Calculated properties

A neutral Zn monovacancy (VZn) (site 1 of 2) in MgCdZn₄O₆ (space group R3) (24-atom supercell, referenced to the pure elements) was studied in PBEsol+D3 (remark: doubtful: it includes the strain energy of another functional's geometry), where its E_f equals 6.3 eV. Within GGA-PBEsol, Mg₂HfSnO₆ (space group R3) is found to have an average volume per atom of 11 A^3/atom. Within GGA-PBE, a neutral O monovacancy (VO) (next to 4 Sr) in Sr₂Ta₂O₇ (space group Fd3̄m) (calculated in a cell of 44 atoms) (remark: doubtful: the moment doesn't fit the electron count, so bands are partly filled on this k-mesh) is found to have a total spin moment per cell of 1.778 μB and a largest local magnetic moment (spin contribution) of 0.053 μB. Al replacing Ga (AlGa) (6-fold site) in Ga₃Te₄ (space group I4₁/amd) (1 out of 12) was studied in GGA-PBE, where its substitution energy E_sub equals -0.5 eV.